{"formula": "ZrSi4GeN8", "sg": "I-4, tetragonal", "xc": "GFN1-xTB (tight binding)", "remark": "doubtful: the cell and its end members may not have kept one structure", "enthalpy of mixing ΔH_mix from the I-42d end members Si2GeN4 and ZrSi2N4 [meV/atom]": -177.0}